First-principles data

- TbRu2Si2 (I4/mmm): r²SCAN TCR at room temperature 0.38 % per K, electrical resistivity at 77 K 2.2 μΩ·cm, 8 nm wire resistivity at room temperature along the best of three axes 21 μΩ·cm, current-weighted electron mean free path at room temperature 9.3 nm, transport relaxation time τtr (Drude model, 300 K) 14 fs, electronic thermal conductivity LσT at room temperature (Wiedemann–Franz) 49 W/(m·K)
- LaMnO4 (P2_1/c), at a temperature of 300 K: r2SCAN+U cubic force at classical thermal amplitudes (% of harmonic) 17, percentage contribution of four-phonon processes to the scattering of heat-carrying phonons 11, coherence contribution to lattice thermal conductivity in percent 18
- Ti2FePtSb2 (I-42d): r²SCAN static dielectric constant κ 32.5
- AgPSe3F6 (C2/m), free holes: r2SCAN with spin–orbit coupling peak thermoelectric power factor per relaxation time at room temperature 7.1 ×10¹⁰ W/(m K² s), peak thermoelectric power factor per relaxation time at 600 K 18 ×10¹⁰ W/(m K² s), peak thermoelectric power factor per relaxation time at 900 K 24 ×10¹⁰ W/(m K² s)